Calculated properties

At the HSE06 on r²SCAN geometries level, a Zn atom (bonded to 4 O at 1.94 to 2.01 Å) in indium zinc oxide (amorphous, 1 In per 5 Zn) (defect-free, quenched sample 1) (remark: such values missed their lab check; a learned potential made the glass; the sign means little, as η is near 1) shows a ⁶⁷Zn C_Q of 16.0 MHz.
According to LAK on r²SCAN geometries, a Zn atom (bonded to 4 O; 3.09 Å from the defect) at interstitial H (charge -1; as a hydroxyl; nearest metals Ga at 2.4 Å, In at 2.5 Å, Zn at 2.7 Å, In at 2.9 Å and In at 3.0 Å) in underdense amorphous InGaZnO₄ of density 4.75 g/cm³ (remark: such values missed their lab check; a learned potential made the glass; metals trap two of the electrons, and in HSE06 such forms are almost never as stable as charge +1) has a ⁶⁷Zn C_Q of 31.3 MHz.
At the LAK on r²SCAN geometries level, a Zn atom (bonded to 4 O and 1 H; to 4 O without the defect; 1.93 Å from the defect) at interstitial H (charge -1; as H on metal; nearest metals Ga at 1.6 Å, Zn at 1.9 Å, Zn at 2.3 Å, In at 3.0 Å and Zn at 3.2 Å) in amorphous In-Ga-Zn-O (In:Ga:Zn = 1:1:2) (remark: such values missed their lab check; a learned potential made the glass; usually not the lowest form at this charge; includes a lasting rearrangement of the glass) shows a ⁶⁷Zn C_Q of -7.5 MHz.
At the LAK on r²SCAN geometries level, a Zn atom (neighbours O at 1.90, 1.93 and 2.11 Å; H at 1.55 Å; nearest metal Zn at 2.55 Å; 1.55 Å from the defect) at an O vacancy holding one H (charge -1; as H on metal; the missing O was bonded to 1 In and 3 Zn; nearest metals Zn at 1.5 Å, Zn at 2.0 Å, Zn at 2.1 Å, In at 2.1 Å and In at 3.5 Å) in indium zinc oxide (amorphous, 1 In per 3 Zn) (remark: such values missed their lab check; a learned potential made the glass; it may ionize in a larger cell; metals trap two of the electrons, and in HSE06 such forms are almost never as stable as charge +1; the sign means little, as η is near 1) shows a ⁶⁷Zn C_Q of -28.4 MHz and a quadrupolar asymmetry parameter ηQ of 0.90.
According to HSE06 on r²SCAN geometries, a Zn atom (bonded to 4 O at 1.93 to 2.07 Å) in indium zinc oxide (amorphous, 1 In per 1 Zn) (defect-free, quenched sample 3) (remark: such values missed their lab check; a learned potential made the glass) has a ⁶⁷Zn C_Q of 15.8 MHz.
At the LAK on r²SCAN geometries level, a Zn atom (bonded to 4 O; 3.52 Å from the defect) at an O vacancy (charge +2; the missing O was bonded to 1 In, 1 Ga and 2 Zn; nearest metals In at 2.2 Å, Zn at 2.6 Å, Zn at 2.8 Å, Ga at 2.9 Å and Zn at 3.0 Å) in amorphous In-Ga-Zn-O (In:Ga:Zn = 5:1:6) (remark: such values missed their lab check; a learned potential made the glass; the structure isn't a minimum in HSE06) shows a ⁶⁷Zn C_Q of 33.5 MHz.
According to r2SCAN meta-GGA, a Zn atom (bonded to 4 O; 3.37 Å from the defect) at an O vacancy (charge +2; the missing O was bonded to 1 In and 3 Zn; nearest metals Zn at 2.2 Å, In at 2.4 Å, Zn at 2.8 Å, Ga at 3.0 Å and Zn at 3.0 Å) in amorphous In-Ga-Zn oxide (In:Ga:Zn = 1:3:6) (remark: such values missed their lab check; a learned potential made the glass) has a ⁶⁷Zn C_Q of -14.9 MHz and a quadrupolar asymmetry parameter ηQ of 0.59.